Calculated properties

formula & symmetry & system & theory & volume [Å³/atom] \\
\hline
MnFePd$_{3}$Ni$_{3}$ & P$\bar{4}$m2, No. 115 & (100) plane strained biaxially by -0.8% & GGA-PBEsol & 12 \\